DFT results

Formula, System, Method, Remark, Result
CH3CH2CH adsorbed on Pt(111), -, optB88-vdW//rev-vdW-DF2, the same calculation in rev-vdW-DF2 missed its lab check, reaction energy of formation from gaseous CH4 and gaseous H2 1.65 eV
CH3CHC adsorbed on the Ru (10-11) facet, -, rev-vdW-DF2, this method missed its lab check, reaction energy of formation from gaseous CH4 and gaseous H2 1.61 eV
dmap adsorbed on Al-terminated θ-CuAl2(001) precovered with 10.9 O per nm², "1.46 nm² cell, dmap: 1-dimethylamino-2-propoxide", RPBE//rev-vdW-DF2, the same calculation in rev-vdW-DF2 missed its lab check on clean surfaces; the surface itself rearranges; the layer rearranges into a lower form than its reference; the layer has a lower arrangement that the search missed; may include a further rebuilding of the surface, "energy of formation from CH4(g), H2O(g), NH3(g) and H2(g) 3.96 eV; change in E_ads with respect to the pristine surface (positive = less strongly bound) -0.53 eV"
adsorbed Ta(CH3O)4 species on the N-terminated (10-11) facet of ε-phase TaN, -, RPBE//rev-vdW-DF2, the same calculation in rev-vdW-DF2 missed its lab check, "reaction energy to form it from solid tantalum and gaseous CH4, H2O and H2 0.32 eV"
V_O defect in amorphous InGaZnO4 with a low density of 4.75 g/cm³, "average of 5 sites, O surrounded by 2 In + 1 Ga, Fermi level set to the CBM, referenced to ½O2", hybrid DFT (HSE06), a learned potential made the glass; not checked against measurements, energy required to form the defect in charge state +2 4.37 eV; energy required to form the defect in charge state 0 3.38 eV
Al(N(CH3)2)(C2H5) adsorbed on Al-terminated γ-TiAl(110), -, optB88-vdW//rev-vdW-DF2, the same calculation in rev-vdW-DF2 missed its lab check, "reaction energy to form it from solid aluminum and gaseous CH4, NH3 and H2 0.95 eV"
"O_i defect in amorphous In-Ga-Zn oxide, cation ratio In:Ga:Zn = 1:4:1", "at a site where it rests at charge 0 as a peroxide ion, with O bonded to Ga at 1.91 Å, Zn at 1.94 Å, and O bonded to Ga at 1.86 Å, In at 2.26 Å, Fermi level at the conduction band minimum, against ½O2", DFT (r2SCAN), "a learned potential made the glass; not checked against measurements, and a related check on crystals missed; a single hole may be bound too weakly; one site in one model", energy required to form the defect in charge state -1 0.13 eV
O vacancy in amorphous In–Ga–Zn–O with a cation ratio In:Ga:Zn of 1:1:4, "mean over 5 sites with 4 Zn around the O site, Fermi level at the conduction band minimum, against ½O2", hybrid DFT (HSE06), "a learned potential made the glass; not checked against measurements; some of its traps are shallow in r2SCAN, and may ionise in a larger cell", energy required to form the defect in charge state 0 3.69 eV
CH2CNCH2 on Si-terminated CoSi2(111), -, optB88-vdW//rev-vdW-DF2, the same calculation in rev-vdW-DF2 missed its lab check, "ΔE_form with CH4, NH3 and H2 gases as the energy reference 4.10 eV"
SiCl2CH3 adsorbed on the Ir (111) facet, -, RPBE//rev-vdW-DF2, the same calculation in rev-vdW-DF2 missed its lab check, "energy of formation from CH4(g), SiH4(g), HCl(g) and H2(g) -1.94 eV"
Rh(C2H4)2Cp adsorbed on Rh(111) precovered with 5.7 NH per nm², supercell area of 1.57 nm², rev-vdW-DF2, this method missed its lab check on clean surfaces, formation energy (against Rh(C2H4)2Cp(g)) -0.86 eV
interstitial C near the interface of SiO2 on the polar faces of 4H-SiC, "1.0 Å into the amorphous SiO2 from interface 1, the Si face, (0001), of 4H-SiC against SiO2, bonded to 1 H + 1 O + 1 Si at charge +2, bonded to 1 O + 3 Si at charge -2, Fermi level at the VBM of 4H-SiC, against graphite", hybrid DFT (HSE06), one site in one model; not checked against measurements, formation energy of the -2 charge state 11.03 eV
"NH/IrSi(011), Si-terminated, axes b < a < c", -, RPBE//rev-vdW-DF2, the same calculation in rev-vdW-DF2 missed its lab check, reaction energy of formation from gaseous NH3 and gaseous H2 0.92 eV
"O_i defect in amorphous In-Ga-Zn oxide, cation ratio In:Ga:Zn = 3:2:1", "at a site where it rests at charge 0 as a peroxide ion, with O bonded to In at 2.13 Å, In at 2.27 Å, and O bonded to In at 2.23 Å, In at 2.25 Å, In at 2.34 Å, Fermi level at the conduction band minimum, against ½O2", DD-PBE0, "a learned potential made the glass; not checked against measurements, and a related check on crystals missed; a single hole may be bound too weakly; one site in one model", energy required to form the defect in charge state -1 0.11 eV
CCHCHC(O)CHC adsorbed on Mo(110), -, RPBE//rev-vdW-DF2, the same calculation in rev-vdW-DF2 missed its lab check, "ΔE_form with CH4, H2O and H2 gases as the energy reference 6.70 eV"
Rh(CH3CH(CH2)CH3)F adsorbed on Al/Rh-terminated RhAl(110), -, r2SCAN+rVV10//rev-vdW-DF2, the same calculation in rev-vdW-DF2 missed its lab check, "reaction energy to form it from solid rhodium and gaseous CH4, HF and H2 2.42 eV"
CHCCHCHCCHO adsorbed on the W (110) facet, -, optB88-vdW//rev-vdW-DF2, the same calculation in rev-vdW-DF2 missed its lab check, "ΔE_form with CH4, H2O and H2 gases as the energy reference 3.38 eV"
F on O's site in amorphous In-Ga-Zn oxide (In:Ga:Zn = 5:1:6), "at an O site originally bonded to Zn at 1.94 Å, Zn at 1.97 Å, Zn at 2.03 Å, In at 2.10 Å, Fermi level at the conduction band minimum, against ½F2 and ½O2", HISS, a learned potential made the glass; not checked against measurements; one site in one model, energy required to form the defect in charge state +1 -1.19 eV
Ir(CH2CHCH2)2(CH2CHCH) on the Al/Ir-terminated (110) surface of IrAl, -, r2SCAN+rVV10//rev-vdW-DF2, the same calculation in rev-vdW-DF2 missed its lab check, "formation energy, ΔE_form, using solid Ir, CH4 gas and H2 gas as references 8.63 eV"
W vacancy (V_W) in amorphous WSi2, unweighted average over sites, PBEsol on r2SCAN geometries, not checked against measurements; a learned potential made the glass; sites were chosen for an easy hop of the host's atom, E_f (vs. bulk W) 1.48 eV
one added water molecule (whole or as two hydroxyls) in amorphous Ga-Zn oxide (Ga:Zn = 2:1), "at a site beside a void where it rests at charge 0 as two hydroxyls, with O bonded to Ga at 1.87 Å, Zn at 2.12 Å, and O bonded to Ga at 1.92 Å, Zn at 2.05 Å, Zn at 2.16 Å, Fermi level at the conduction band minimum, against water vapour", hybrid DFT (HSE06), "a learned potential made the glass; not checked against measurements, and a related check on crystals missed; without dispersion; one site in one model; includes a lasting rearrangement of the glass", energy required to form the defect in charge state 0 -0.85 eV
"O_i defect in amorphous In-Ga-Zn oxide, cation ratio In:Ga:Zn = 5:1:3", "at a site where it rests at charge 0 as a peroxide ion, with O bonded to Zn at 2.02 Å, Zn at 2.03 Å, In at 2.40 Å, and O bonded to In at 2.13 Å, In at 2.14 Å, Fermi level at the conduction band minimum, against ½O2", DFT (r2SCAN), "a learned potential made the glass; not checked against measurements, and a related check on crystals missed; one site in one model", energy required to form the defect in charge state 0 0.76 eV
interstitial N2 molecule in amorphous In-Ga-Zn oxide (In:Ga:Zn = 2:2:1), "adjacent to a void, where the charge 0 state is an N2 molecule with no metal bound to either N, Fermi energy at the conduction band edge, relative to gaseous N2", HISS, a learned potential made the glass; not checked against measurements; without dispersion; one site in one model, energy required to form the defect in charge state 0 1.47 eV
AlH adsorbed on the Co (0001) facet, -, RPBE//rev-vdW-DF2, the same calculation in rev-vdW-DF2 missed its lab check, ΔEf vs. Al(s) and H2(g) -0.48 eV
one added water molecule (whole or as two hydroxyls) in amorphous In-Zn oxide (In:Zn = 1:5), "at a site beside a void where it rests at charge 0 as two hydroxyls, with O bonded to Zn at 1.98 Å, Zn at 2.01 Å, In at 2.25 Å, and O bonded to Zn at 1.98 Å, In at 2.24 Å, Fermi level at the conduction band minimum, against water vapour", DD-PBE0, "a learned potential made the glass; not checked against measurements, and a related check on crystals missed; without dispersion; one site in one model", energy required to form the defect in charge state 0 -1.79 eV
a-In-Zn-O (In:Zn = 1:1) containing an O_i defect, "at a site where it rests at charge 0 as a peroxide ion, with O bonded to In at 2.19 Å, In at 2.23 Å, In at 2.30 Å, and O bonded to Zn at 1.99 Å, In at 2.27 Å, Fermi level at the conduction band minimum, against ½O2", DD-PBE0, "a learned potential made the glass; not checked against measurements, and a related check on crystals missed; one site in one model", energy required to form the defect in charge state 0 1.03 eV
AlH(CH3)2Br on Al-terminated Al3Ti(110), -, r2SCAN+rVV10//rev-vdW-DF2, "the same calculation in rev-vdW-DF2 missed its lab check; some starts fell apart, so it may be short-lived", "reaction energy to form it from solid aluminum and gaseous HBr, CH4 and H2 -1.39 eV"
oxygen vacancy near the a-Al2O3/a-In3GaZn2O8 interface, "with the Fermi level at the a-In3GaZn2O8 VBM and O2 molecules as reference state, 2.0 Å into a-Al2O3 from interface 1, bonds to 2 aluminum and 1 indium", hybrid DFT (HSE06), one site in one model; includes a wider rearrangement of the stack; not converged with the cell's size; not checked against measurements, formation energy of the +1 charge state 2.29 eV; formation energy of the 0 charge state 4.49 eV
C2 on the Al/Sc-terminated (111) surface of Al3Sc, -, RPBE//rev-vdW-DF2, the same calculation in rev-vdW-DF2 missed its lab check; the surface itself rearranges, reaction energy of formation from gaseous CH4 and gaseous H2 3.94 eV
ring-C6 adsorbed on Si-terminated TaSi2(10-12), ring-C6: a ring of bare carbon atoms, r2SCAN+rVV10//rev-vdW-DF2, the same calculation in rev-vdW-DF2 missed its lab check; the surface itself rearranges, reaction energy of formation from gaseous CH4 and gaseous H2 11.08 eV
substitutional N at the O site in a-InGaZnO with In:Ga:Zn = 2:1:2, "EF at CBM, vs. ½N2 and ½O2, original O-site coordination: 1 Zn (1.97 Å) + 2 In (2.04, 2.09 Å)", hybrid DFT (HSE06), "a learned potential made the glass; not checked against measurements, and a related check on crystals missed; a single hole may be bound too weakly; one site in one model", energy required to form the defect in charge state 0 4.60 eV
cyclo[CH(SiH)CHCHCHCH] adsorbed on Sc/Si-terminated ScSi(010) (axes c < a < b), -, optB88-vdW//rev-vdW-DF2, the same calculation in rev-vdW-DF2 missed its lab check; the program warned about an electronic state, "ΔE_form with SiH4, CH4 and H2 gases as the energy reference 4.43 eV"